Simulation summary

Task: estimate the r²SCAN result for the (010) surface of orthorhombic Zn2SiO4 (zinc silicate) [Pbca] (terminated by O over Zn).
Answer: outer atoms move out from slab middle (O) 0.02 Å